Relaxed structures from a DFT study of interstitial H in MgZnO2 (Pmc21)

They can include metastable forms and reference structures, such as a clean host or a free molecule. Learned potentials proposed many of the starting structures, and made any amorphous part.

A periodic cell (HMg16O32Zn16, charge -1), relaxed in DD-RSH-CAM:
65
Lattice="-6.5291 5.614 5.1527 -6.5291 5.614 -5.1527 -6.5291 -5.614 5.1527" pbc="T T T"
Mg -9.8 4.643 -2.564
Mg -6.524 4.643 -2.564
O -8.162 3.745 -1.973
O -9.811 6.505 -1.975
O -4.906 3.757 -1.941
Mg -13.034 0.937 0
Mg -9.691 0.878 -0.028
Mg -6.632 0.878 -0.028
Mg -3.29 0.937 -0.001
Zn -11.399 3.725 0.04
Zn -4.925 3.726 0.04
Zn -8.162 3.781 0.024
Mg -9.78 6.601 -0.008
Zn -11.446 9.353 0.009
Mg -13.055 6.551 0.053
O -11.381 1.829 0.583
O -4.943 1.829 0.584
O -13.048 4.676 0.62
O -9.791 4.739 0.624
O -6.532 4.739 0.624
O -11.42 7.469 0.575
O -13.074 10.303 0.621
O -8.162 1.957 0.674
Zn -14.691 1.793 2.545
Mg -9.807 -0.944 2.649
Mg -6.517 -0.944 2.649
Zn -11.405 1.854 2.573
Zn -8.162 1.887 2.63
Zn -4.918 1.854 2.573
Mg -16.299 4.662 2.598
Mg -13.083 4.662 2.598
Mg -9.793 4.681 2.587
Mg -6.53 4.681 2.587
Zn -14.691 7.444 2.62
Zn -11.386 7.51 2.567
O -14.691 3.639 3.036
O -16.399 6.566 3.108
O -12.982 6.566 3.109
O -4.889 -1.857 3.212
O -8.162 -1.849 3.211
O -13.041 0.891 3.178
O -9.787 0.927 3.241
O -6.536 0.927 3.241
O -11.424 3.754 3.16
O -8.162 3.785 3.194
O -4.9 3.754 3.16
O -9.775 6.544 3.184
H -14.691 5.554 4.411
Mg -13.072 0.988 5.145
Zn -14.691 3.907 5.11
Zn -8.162 -1.895 5.207
Mg -9.798 0.938 5.205
Zn -11.407 3.739 5.162
Zn -8.162 3.737 5.178
O -8.162 -3.805 5.708
O -14.691 1.938 5.714
O -11.433 1.856 5.727
O -9.805 -0.938 5.773
O -8.162 1.851 5.764
O -9.779 4.689 5.774
O -16.438 4.662 5.876
O -12.944 4.662 5.876
Zn -14.691 1.905 7.71
Zn -11.467 1.896 7.719
O -13.078 0.93 8.336
